Calculated properties

* Sr2CaAg (space group P4mm): DFT (r2SCAN) D(E<sub>F</sub>) 0.48 per eV per atom, band-structure Sommerfeld coefficient γ<sub>band</sub> 4.52 mJ/(mol K²)